Simulation summary

compound, space group, system, functional, result
Ba-Ni-Ga compound Ba3Ni17Ga10, "P-3m1, no. 164", "(0001) face, no spin", r2SCAN meta-GGA, surface energy per unit area 0.86 J m⁻²
yttrium nickel vanadium oxide (Y4NiV3O16), "C222, no. 21", -, r2SCAN+U, magnetization M 0.00 μ_B/atom
CaSrBN2Cl, "R3m, no. 160", -, r2SCAN meta-GGA, magnetization M 0.00 μ_B/atom
magnesium nickel silicide (Mg3Ni20Si6), "Fm-3m, no. 225", -, r2SCAN meta-GGA, formation energy per atom -0.32 eV per atom
Bi9AuNb4W4O36, Pm, -, r2SCAN meta-GGA, ρ 8.48 g/cm^3; decomposition energy (negative if stable) 46 meV atom⁻¹; cohesion energy 5.41 eV per atom
Hf-Ti-Al compound HfTi2Al, "I4/mmm, no. 139", (114) face, r2SCAN meta-GGA, surface energy per unit area 2.08 J m⁻²
Ta-Ni-Pd compound Ta6NiPd, "Pm-3, no. 200", -, r2SCAN meta-GGA, magnetization M 0.00 μ_B/atom
strontium chromium oxide (Sr3CrO5), "P4/ncc, no. 130", -, r2SCAN meta-GGA, bulk modulus 56 GPa